Calculated properties

rutile TiO2 (P42/mnm), Au on Ti's site, net spin 1 μB at charge 0 and 0 μB at charge -1, in a metastable form at charge 0 and -1
functional: HSE
remark: one charge is never the lowest (negative U); depends on the cell's size; a lower state was found; such values missed their lab check
emission linewidth at 0 K for electron capture by the 0 charge state: 0.52 eV

DB_Si (Si2O back-bond configuration) with added Cl near the HfSiO$_{4}$/Si(001) interface, d = 0.7 Å into Si, interface 1: upper Si(001)/HfSiO$_{4}$
functional: r²SCAN
remark: one site in one model; the site was built around H, so may be tight; a lower structure may be missing; not checked against measurements
ΔE$_{pass}$ (molecular Cl$_{2}$ reference, E$_{F}$ at Si midgap, negative if exothermic): -2.71 eV
E(products) − E(reactants) for passivation by HCl yielding 1/2 H$_{2}$, with ε$_{F}$ at silicon midgap: -1.74 eV

H interstitial near the Si(001) interface with Si$_{4}$O$_{5}$N$_{2}$, 1.3 Å into the Si from interface 1, bonded to 1 N at charge +1, bonded to 1 Si at charge -1
functional: HSE
remark: one site in one model; its rebonding leaves an atom further out short of a bond; this method missed its lab check
isotropic HFCC (29Si) of the atom with the largest spin population, charge state 0: -347.4 MHz

SiH$_{2}$I$_{2}$ adsorbed on Si-terminated TaSi$_{2}$(10-12) precovered with 7.9 Br per nm², 1.53 nm² surface supercell
functional: rev-vdW-DF2
remark: this method missed its lab check on clean surfaces; the surface itself rearranges; an adsorbed state may be short-lived; it may split as it lands; the layer has a lower arrangement that the search missed; may include a further rebuilding of the surface; it binds differently on the clean surface
adsorption energy relative to that on the clean surface (positive = destabilized): 0.72 eV

Si-C scission of SiF$_{3}$-CH$_{2}$OH by HF$_{2}$⁻ in water, modelling a low-k film before or after plasma exposure, 3 additional explicit water molecules, 1 M etchant, associative mechanism
functional: PBE0-D3(BJ)/SMD//B3LYP-D4
remark: this method missed its lab check; no saddle was found, so a constrained structure stands in for it; in ωB97M-V/SMD it lies below a neighboring minimum, so is no barrier from that side
G$_{rel}$ of the 1st TS (forming Si–F bond, 25 °C, zero at separated reactants): 23.7 kJ mol⁻¹

non-crystalline SiO$_{2}$ bearing 4.1 surface OH groups per nm², reaction O-H* + O-Ta(OEt)4* → (O)2Ta(OEt)3* + EtOH (later ligand exchange; following O-H* + Ta(OEt)5 → O-Ta(OEt)4* + EtOH; the grafted Ta is bonded to one O and one OH of the surface), 1.45 nm² surface cell
functional: rev-vdW-DF2//r²SCAN+rVV10
remark: not checked against measurements; one patch of a glass that a learned potential made
E(separated products) − E(initial state): 0.72 eV
reaction energy to separated products at the most favourable site found: 0.65 eV
energy change to the adsorbed products, before desorption: -0.16 eV
gaseous product desorption energy: 0.88 eV

reaction Co(iPr-amd)* + H* → Co* + HiPr-amd* on Co/Si-terminated CoSi2(110), HiPr-amd: N,N'-diisopropylacetamidine, iPr-amd: N,N'-diisopropylacetamidinate
functional: optB88-vdW//rev-vdW-DF2
remark: this method puts whole depositions too far uphill
reaction energy E$_{rxn}$, non-interacting separate adsorbates: -0.26 eV

unsaturated bond on a C atom bonded to three Si atoms, close to the interface of SiO$_{2}$ on the polar faces of 4H-SiC, model 3, 0.8 Å into the 4H-SiC from interface 2, the C face, (000-1), of 4H-SiC against SiO2, total charge +1, reaction: C-H + H in a bond of the channel → bare C + H2
functional: r²SCAN
remark: one path at one site in one model; the bonds that change differ from those named; more than one step, with one saddle converged; a lower spin state wasn't relaxed; the same calculation in HSE06 missed its lab check
E$_{TS}$ (ref. neutral dangling bond + H$_{2}$(g) + h⁺ at the 4H-SiC VBM): 0.86 eV

TaC (Fm-3m, no. 225), vacancy-assisted Be migration, substitutional on the Ta site, paired with a Ta vacancy, chemical potentials limited by the elemental phases or spontaneous vacancy formation, competing compounds neglected
functional: PBEsol on r²SCAN geometries
remark: the same calculation in r2SCAN missed its lab check; the lowest pair isn't fully relaxed; diffusion in real samples may be far faster
activation energy of diffusion with equilibrium vacancies, Ta-rich: 7.64 eV
activation energy of diffusion with equilibrium vacancies, C-rich: 7.21 eV

AlAs, Sc on the Al site, charge 0, atom: As with 3 Al at 2.44 to 2.45 Å and 1 Sc at 2.60 Å, 2.6 Å from the defect
functional: HSE06 ΔSCF on r²SCAN geometries
remark: such values missed their lab check; one k-point can split like atoms by about 0.3 eV
As 3d core-level binding energy shift from the defect-free crystal: -0.22 eV

monoclinic HfO2 (P21/c), Y on Hf's site next to interstitial Li, charge +1, spin 1/2, about C1 symmetry, nucleus: O with 3 Hf at 2.04 to 2.18 Å, 2.65 Å from the atom with the most spin
functional: HSE
remark: a lower, rearranged state exists
PAW-sphere p spin population of the atom: 0.083 electrons

reaction cyclo[CH$_{2}$CH$_{2}$CH$_{2}$CH$_{2}$CH$_{2}$CH$_{2}$CH$_{2}$CH]* → cyclo[CH$_{2}$CH$_{2}$CH$_{2}$CH$_{2}$CH$_{2}$CH$_{2}$CHCH]* + H* on Al/Cu-terminated η2-CuAl(001) (axes b < c < a)
functional: r²SCAN+rVV10//rev-vdW-DF2
remark: the same calculation in rev-vdW-DF2 missed its lab check
reaction barrier measured from the adsorbed reactant: 1.09 eV

initially bare Rh(100), after adsorbing 3.5 S per nm², 1.15 nm² cell
functional: r²SCAN+rVV10
remark: its electronic state is in doubt
Bader charge state (average net charge) of newly added S attached to 4 Rh: -0.37 e
average S–Rh bond length of added S bonded to 4 Rh: 2.323 Å

gas-phase dissociative electron attachment e⁻ + In(OH)(Me-amd)2 → In(OH)(Me-amd)⁻ + Me-amd, Me-amd: N,N'-dimethylacetamidinato
functional: B2GP-PLYP-D3(BJ)//ωB97X-D3(BJ)
remark: not checked against measurements
thermochemical onset at 0 K: 1.67 eV

bare Al(111), ordered monolayer of the carboxylic acid C7H6O2 (R-COOH → RCOO* + ½ H2, R = phenyl), 3.63 molecules per nm², 1 per cell
functional: optB88-vdW on rev-vdW-DF2 geometries
remark: not checked against measurements; noisy by about 0.05 eV
work function of the surface without the monolayer: 4.23 eV

rutile SnO2 (P42/mnm), Co on Sn's site, net spin 3 μB at charge 0 and 4 μB at charge -1, in a metastable form at charge 0
functional: HISS
remark: such values missed their lab check
vertical transition energy for radiative electron capture, initial charge state 0: 2.06 eV
vertical excitation energy from the defect level to the CBM, initial charge state -1: 3.92 eV
classical (Franck-Condon) emission energy for radiative hole capture at charge -1: 0.14 eV
Franck-Condon photoionization energy for hole release from charge 0: 1.99 eV

an extra Sb atom in amorphous TaN, relaxed from the largest voids, mean over sites
functional: r²SCAN
remark: this method missed its lab check; a learned potential made the glass; an estimate, as the glass settled further at some sites; single hops understate the barrier to diffusion
E$_{sol}$(TS) of the lowest-barrier hop, ref. bulk Sb: 5.34 eV

process H$_{2}$O$_{2}$ + SiF$_{2}$(OH)$_{2}$ → H$_{2}$O + SiF$_{2}$(OH)(OOH) in the aqueous phase, 1 mol dm⁻³ in pure water, undissociated forms, no explicit solvent
functional: DLPNO-CCSD(T)/CBS//B3LYP-D4 plus ωB97M-V/SMD solvation
remark: checked against only a few measurements
ΔG$_{rxn}$ at 25 °C: 33.7 kJ mol⁻¹

4H-SiC (P6$_{3}$mc, no. 186), Fe on the Si site, h configuration on the Si sublattice, M(q = 0) = 4 μ_B, M(q = -1) = 5 μ_B
functional: HSE
remark: such energies were too low in their lab check
vertical transition energy for radiative electron capture, initial charge state 0: 1.96 eV
vertical excitation energy from the defect level to the CBM, initial charge state -1: 2.53 eV
classical (Franck-Condon) emission energy for radiative hole capture at charge -1: 0.61 eV
Franck-Condon photoionization energy for hole release from charge 0: 1.18 eV

rhombohedral Sb2Te3 (R-3m), K on Sb's site
functional: DD-RSH-CAM
remark: a further charge may be stable; this method missed its lab check
highest stable defect charge state: 0.00 e
lowest stable net charge: -2 e

amorphous HfO$_{2}$ layer between (001)-oriented TiN electrodes, O atom (bonded to 3 Hf at 2.04 to 2.13 Å; 2.0 Å from the defect's centre; 3.5 Å into the amorphous HfO2 from the electrode's outer plane) at interstitial H (1.6 Å into the amorphous HfO2 from the electrode's outer plane) in a stack
functional: r²SCAN ΔSCF
remark: atoms' shifts narrowly missed their lab check; one small model of the interface; the stack has a lower, rebuilt form; includes a wider rearrangement of the stack; atoms move off their sites
O 1s chemical shift relative to the same atom in the absence of the defect: -0.08 eV

bare Si0.5Ge0.5(100), with buckled dimers (p(2×2)), C atom (in C4H10AlO; bonded to H, O and 2 C) of reacted AlMe2(OiPr) (split into C4H10AlO (on Ge and Si) and CH3 (on Si)), coverage 0.82 per nm²
functional: HSE06 ΔSCF on r²SCAN+rVV10 geometries
remark: its lab check passed, but had no case like this; one random arrangement of the alloy; other products may be lower; less sure, as electrons probably drifted into a level that the hole pulls down
BE(C 1s) relative to E$_{vac}$ of the surface prior to adsorption (single-line experimental calibration): 292.24 eV

AlHI2 adsorbed on Al/Cu-terminated θ-CuAl2(101)
functional: detailed balance with unit sticking on rev-vdW-DF2
remark: this method missed its lab check on binding energies
log10(k$_{d}$/s⁻¹) for desorption at 200 °C: -1.2
log10(k$_{d}$/s⁻¹) for desorption at 300 °C: 1.9
log10(k$_{d}$/s⁻¹) for desorption at 400 °C: 4.0

clean m-ZrO$_{2}$(001), surface Zr atom (bonded to 6 O, and to Cl of the adsorbate; 1.1 Å below the adsorbate-free surface's top heavy atom) beside reacted SiMe3Cl (split into C3H9Si (on O) and Cl (on Zr)), coverage 0.93 × 10¹⁴ cm⁻²
functional: HSE06 ΔSCF on r²SCAN+rVV10 geometries
remark: its lab check passed, but had no case like this; the surface is metastable, as it has a lower form; its calibration, in a metal, may not carry over; other products may be lower; less sure for a transition metal in a compound
BE(Zr 3d5/2) relative to E$_{vac}$ of the surface prior to adsorption (single-line experimental calibration): 187.14 eV